DFT results

Formula	Space group	Case	Theory	Result
TmIrNiAs2	P4/nmm, no. 129	-	PBE	a-axis lattice constant 4.064 Å; unit-cell parameter c 10.41 Å
KLaHf2O6	P4/mmm	at 3 GPa	PBEsol	relative volume variation -1.605 %
La3Ni2B2N3	I4/mmm, no. 139	(001) plane strained biaxially by +1.2%	LDA	electronic density of states near the Fermi level (within about 0.2 eV) 0.352 states/eV per atom; strain energy 3.276 meV per atom; average in-plane normal stress (+ tensile, − compressive) 3.307 GPa
WTe2	-	freestanding sheet, under an in-plane biaxial strain of +2%	MACE-MPA-0 (machine-learned potential)	wavenumber of the lowest-lying optical phonon at the Brillouin zone centre (negative if imaginary) 111.5 1/cm
HfSnS2Se2	Pm, no. 6	(100) plane strained biaxially by +2.4%	PET-OMAD-S+D3(BJ) (machine-learned potential)	strain energy 10.11 meV per atom; average in-plane normal stress (+ tensile, − compressive) 2.911 GPa
ordered Ge0.25Si0.75O2	P-4, no. 81	(001) plane strained biaxially by +0.5%	r²SCAN	a-axis lattice constant 4.965 Å; unit-cell parameter c 7.405 Å; theoretical density 2.591 g/cc; mean distance to the closest neighbouring atom 1.627 Å; shortest O–neighbor distance in the first coordination shell 1.617 Å; maximum first-shell bond length around oxygen 1.731 Å
SnSiGe2O8	P-1, no. 2	+1% (001) biaxial strain, out-of-plane dimension fixed	r²SCAN	electron band mass 0.27 m_e
TiMoIr3Co3	P-4m2, no. 115	-	PBEsol	electronic density of states near the Fermi level (within about 0.2 eV) 0.679 states/eV per atom